Simulation summary

Compound	Space group	Functional	Largest on-site spin moment (sphere-integrated) [μB]	Mean spin splitting ⟨ΔEs⟩ of the filled bands (topmost 1 eV) [eV]	Average spin splitting within 1 eV above the conduction band minimum [eV]
ZnCo₂Ta₂	P4/mbm	r²SCAN	0.74	0.059	0.086